First-principles data

Within BSE on r²SCAN, F₆NOP (P1) is found to have a N K-edge XLD of 25.88 Mb and a BSE core-exciton binding energy of the first N K-edge peak of 8.8 eV.